Calculated properties

formula  space group  theory  net spin moment [μ_B/atom]
CsCoPdF5  Imma, No. 74  r²SCAN+U  0.00
Mn3FeGaS6  C2, No. 5  r2SCAN  0.00
RuNb3Se6  P6322, No. 182  LDA  0.00
Ti4SiC5  I4/m, No. 87  PBE  0.00
BaCaHgAs2  C2/m, No. 12  r²SCAN+rVV10  0.00
L10 MnIr  -  PBE  0.00
CaAg3Al2  P6/mmm  r2SCAN  0.00
NaBaLaTe3  Cmcm, No. 63  PBE  0.00
BaMn2Ge2  I4/mmm, No. 139  r²SCAN+rVV10  0.00
RbSb  P212121  r²SCAN+rVV10  0.00
ZrOs2Si2  P4/nmm  r2SCAN  0.00
AgFeOF2  F222, No. 22  r²SCAN+U  0.00
RbAgPa2Se6  P-31m, No. 162  r²SCAN+rVV10  0.00
EuPtSb  F-43m, No. 216  r2SCAN  0.00
SrCoF6  R-3m, No. 166  r²SCAN+U  0.00
antifluorite Rb2O  Fm-3m, No. 225  r²SCAN+rVV10  0.00